1. low-density amorphous SiO<sub>2</sub>, one Kr atom, passing through a ring of 9 Si and 9 O at one periodic cell's bottleneck, centred 2.58 Å from the nearest atom of the undisturbed structure, closest contact 2.88 Å between Kr of the gas and O of the glass: r2SCAN on r2SCAN+rVV10 geometries (remark: not checked against measurements; the glass is a bond-switching model) activation energy for permeation, from the gas phase to the top of the easiest path through the glass 0.41 eV, diffusion barrier (highest point on the lowest-barrier path through the glass, relative to the lowest-energy site) 0.50 eV